When Ba2LaCu3O7 [Pmmm] (-3% uniaxial strain along [001]) is calculated with PET-MAD-S 1.6 (machine-learned potential), the volume is 13.5 Å³ per atom.
When LiPb2ReO6 [Fm-3m] is calculated with PBEsol, the volume is 12.2 Å³ per atom.
When rhombohedral Hf$_2$ZrS$_6$ [R$\bar{3}$, rhombohedral] ((0001) plane strained biaxially by +2%, remaining dimensions unchanged) is calculated with vdW-DF-cx (remark: without LO-TO splitting), the highest zone-center phonon is 318 cm⁻¹.
We ran PBE on monoclinic ordered Ge$_{0.25}$Si$_{0.75}$ [P2$_1$/m, monoclinic] (under 1.5 GPa pressure) and found that its lowest optical phonon at the zone centre (negative if imaginary) is 69.06 cm⁻¹.
We ran PET-MAD-S 1.6 (machine-learned potential) on tetragonal ordered Hg$_{0.75}$Cd$_{0.25}$S$_{0.5}$Te$_{0.5}$ [P4/mmm, tetragonal] and found that its formation energy is -0.13 eV per atom.
When Ta2TiN3 [P-6] (on the lattice of Ta2VN3) is calculated with PBEsol, the density of states within about 0.2 eV of the Fermi level is 0.239 states/eV per atom.
When orthorhombic Fe$_5$Ni [Cmmm, orthorhombic] (under 7.5 GPa pressure) is calculated with PBEsol, the density of states within about 0.2 eV of the Fermi level is 1.151 states/eV per atom, the spin polarisation near the Fermi level is -22.31 % and the largest spin moment on one atom is 2.471 μB.
When tetragonal mercury dihydride [P4$_2$/mnm, tetragonal] is calculated with PBE+D4, the volume is 15.7 Å³ per atom.
When orthorhombic CdFeTi$_2$O$_6$ [Pmc2$_1$, orthorhombic] is calculated with r2SCAN, the computed gap between filled and empty bands at the mesh's k-points, which can be wider than the band gap (0 if under 0.1 eV) is 0.44 eV.
We ran PBEsol on monoclinic ZrO2 [P21/c] (+1.5% biaxial strain in the (001) plane) (remark: doubtful) and found that its electron effective mass is 1.47 electron masses.
When monoclinic sodium ferrite [C2/m, monoclinic] (ε$_{biax}$ = +0.5% in the (100) plane) is calculated with WC+U, the largest spin moment on one atom is 4.166 μB. Experiment gives unstrained NaFeO2 (β, Pna21) an ordered moment of 4.2 μB (for Fe, 290 K).
We ran r²SCAN+D3(BJ) on monoclinic ordered PtS$_{0.5}$Se$_{1.5}$ [Pm, monoclinic] (Pm site ordering, fraction of unlike pairs = 33%) (remark: doubtful: the gap is so narrow that the bands may be crossed or inverted) and found that its computed band gap is 0.07 eV.
When rhombohedral YIn$_4$N$_5$ [R$\bar{3}$m, rhombohedral] is calculated with PBEsol (remark: doubtful), the hole mass (harmonic mean over directions) is 0.417 m_e.
When orthorhombic AuAg$_2$Sn [Pmm2, orthorhombic] (ε$_{biax}$ = -0.8% in the (010) plane) is calculated with PBEsol, the density of states within about 0.2 eV of the Fermi level is 0.287 states/eV per atom, the energy relative to the unstrained cell is 1.013 meV/atom and the mean in-plane stress, positive in tension is -1.071 GPa.
When orthorhombic ordered SrHf$_{0.5}$Ti$_{0.5}$O$_3$ [Amm2, orthorhombic] (ε$_{biax}$ = -0.75% in the (001) plane) is calculated with r2SCAN, the longest distance from O to its first shell of neighbours is 2.054 Å and the strain normal to the (001) plane is 0.558 %.
We ran PBEsol on WTa5Cr2N8 [C2/m] (spins ferromagnetic) and found that its density of states within about 0.4 eV of the Fermi level is 0.429 states/eV per atom, its spin polarisation near the Fermi level is -0.84 % and its largest spin moment on one atom is 0.539 μB.